Simulation summary

Compound  Symmetry  System  Method  Remark  Result  measured
La2W2C3  C2/m  -  r2SCAN  -  density of states N(E) averaged over approximately EF ± 0.2 eV 0.359 states/eV per atom  -
Ta2CuCo3Ni2  Cmmm  -  r2SCAN  -  density of states N(E) averaged over approximately EF ± 0.2 eV 0.324 states/eV per atom; shear modulus (VRH average) 118.5 GPa; VRH Young's modulus 306.1 GPa; νH 0.292; longitudinal wave speed cL in a polycrystal 5.685 km/s; shear sound speed (polycrystalline) 3.082 km/s  -
V3NbAl2N2  P3m1  -3% biaxial strain in the (11-20) plane  r2SCAN  -  density of states N(E) averaged over approximately EF ± 0.2 eV 0.525 states/eV per atom; average of the two in-plane principal stresses (tension taken as positive) -12.67 GPa  -
TaMo  Fd-3m  -  r2SCAN  -  density of states N(E) averaged over approximately EF ± 0.2 eV 0.708 states/eV per atom; shear modulus (VRH average) 59.91 GPa; VRH Young's modulus 165.8 GPa; C11 363.0 GPa; C12 174.5 GPa; C44 43.88 GPa  -
Hf2Ti2MoIr3  I-4m2  -  LAK  doubtful: the average over energy may be far from the value at the Fermi level itself, and can even change the other way  density of states N(E) averaged over approximately EF ± 0.2 eV 0.415 states/eV per atom  -
Nb2CoCu  I4/mmm  -3% [110] uniaxial strain  HSE06  -  density of states N(E) averaged over approximately EF ± 0.2 eV 0.670 states/eV per atom; strain-induced change in total energy 11.95 meV/atom; applied uniaxial stress (σ > 0 for tension) -9.197 GPa  -
RuNiCu3Al5  P4mm  -  r2SCAN  -  density of states N(E) averaged over approximately EF ± 0.2 eV 0.205 states/eV per atom; shear modulus (VRH average) 86.24 GPa; VRH Young's modulus 218.7 GPa; C11 232.4 GPa; C12 131.0 GPa; C13 115.5 GPa  -
Mn4N3  I4/mmm  -  r2SCAN  -  density of states N(E) averaged over approximately EF ± 0.2 eV 0.505 states/eV per atom; spin polarization P close to the Fermi level -16.56 %; largest single-site spin moment (m_max) 2.940 Bohr magnetons  -
Pd2NiIn4  R-3m  -  PBEsol  -  density of states N(E) averaged over approximately EF ± 0.2 eV 0.494 states/eV per atom  -
Zr8MnNi  C2/m  +1.5% uniaxial strain along [010]  PBEsol  -  density of states N(E) averaged over approximately EF ± 0.2 eV 1.241 states/eV per atom; strain-induced change in total energy 1.762 meV/atom; applied uniaxial stress (σ > 0 for tension) 1.901 GPa  -
Mn4GeC2As  P-6m2  -  HSE06  -  density of states N(E) averaged over approximately EF ± 0.2 eV 0.379 states/eV per atom; spin polarization P close to the Fermi level 13.33 %; largest single-site spin moment (m_max) 3.713 Bohr magnetons  -
K2TiN2  P-3m1  -  PBEsol  -  density of states N(E) averaged over approximately EF ± 0.2 eV 0.443 states/eV per atom; C11 144.4 GPa; C12 41.68 GPa; C13 3.06 GPa; C33 34.07 GPa; C44 -0.08 GPa  -
Ti4CdC2As  P-6m2  fixed Hf4CdC2As cell  LDA  -  density of states N(E) averaged over approximately EF ± 0.2 eV 0.851 states/eV per atom  -
Hf2VS6  R-3  at 2 GPa  LDA  doubtful  density of states N(E) averaged over approximately EF ± 0.2 eV 0.503 states/eV per atom  -
niobium(II) oxide (NbO)  P-6m2  -  OFR2  -  density of states N(E) averaged over approximately EF ± 0.2 eV 0.509 states/eV per atom; average band velocity magnitude at EF 6.249 10⁵ m/s  -
RuIrAg3Al5  Cm  -  vdW-DF-C09  -  density of states N(E) averaged over approximately EF ± 0.2 eV 0.317 states/eV per atom  -
ZrPdHg2  P4/mmm  -  AM05  -  density of states N(E) averaged over approximately EF ± 0.2 eV 0.968 states/eV per atom  -
PtCoPb2O6  R-3  -  HSE06  -  density of states N(E) averaged over approximately EF ± 0.2 eV 0.356 states/eV per atom; spin polarization P close to the Fermi level -0.88 %; largest single-site spin moment (m_max) 2.726 Bohr magnetons  -
FeCo4Ni2Pd  Pm  -  MGGAC  -  density of states N(E) averaged over approximately EF ± 0.2 eV 0.727 states/eV per atom; spin polarization P close to the Fermi level -60.75 %; largest single-site spin moment (m_max) 3.085 Bohr magnetons  -
Ti3MoSi4  Pm  -4.5% equibiaxial strain in (001)  LAK  -  density of states N(E) averaged over approximately EF ± 0.2 eV 0.520 states/eV per atom  -
Zr4P3O  Cmmm  -  LAK  -  density of states N(E) averaged over approximately EF ± 0.2 eV 0.510 states/eV per atom  -
NiAs-type chromium monosulfide  -  fixed NbS cell  r2SCAN+SOC  -  density of states N(E) averaged over approximately EF ± 0.2 eV 0.494 states/eV per atom; largest single-site spin moment (m_max) 3.743 Bohr magnetons; magnitude of the largest atomic orbital magnetic moment 0.017 Bohr magnetons  unstrained CrS (C2/c): ordered moment 3.4 μB (for Cr, 77 K)
Mg2Y6N  Fm-3m  -2.4% biaxial strain parallel to (001), zero out-of-plane strain  LDA  -  density of states N(E) averaged over approximately EF ± 0.2 eV 1.206 states/eV per atom  -
PdPtZnTe6  P312  fixed PdPtNiTe6 cell  MS-B86bl  -  density of states N(E) averaged over approximately EF ± 0.2 eV 0.452 states/eV per atom  -